Computed values

HSE06 predicts that NiAs-type CuSn (shear strain of +4.5% between the [0001] and [112̄0] directions) has a theoretical Eg of 0.00 eV.